Computed values

compound	symmetry	system	functional	remark	result
O3-ScNaO$_2$	R$\bar{3}$m	+1.5% isotropic strain within the (0001) plane	CHGNet 0.3.0 (machine-learned potential)	-	strain energy per atom 3.831 meV atom⁻¹; average in-plane stress (tensile positive) 3.191 GPa
MoW$_2$S$_6$O$_3$	Cmmm	-	PBE	-	mean atomic volume 23.2 Å3/atom
Hf$_3$Al$_4$C$_6$	R$\bar{3}$m	+1.5% equibiaxial strain in (0001), other strain components zero	r²SCAN	doubtful: the k-mesh, or the interpolation on it, may be too coarse	electronic density of states near the Fermi level (within about 0.4 eV) 0.131 states/eV per atom
Al$_2$GaLuO$_6$	R3	-1.2% isotropic strain within the (10$\bar{1}$0) plane	PBE+D3	doubtful	directional harmonic mean hole mass ⟨1/m$_h$*⟩⁻¹ 3.040 m₀